{"formula": "ZrTi2Sb", "sg": "Cmcm", "xc": "r2SCAN meta-GGA", "current spin polarisation (positive for majority spin) [%]": 0.00, "minimum directional plasma frequency [eV]": 1.86, "largest plasma energy ħω_p along any direction [eV]": 3.59, "bulk resistivity times mean free path, ρ0λ [10⁻¹⁶ Ω m²]": 20.3, "ρλ along the best axis [10⁻¹⁶ Ω m²]": 15.8, "ρ × λ (worst-case axis) [10⁻¹⁶ Ω m²]": 47.1}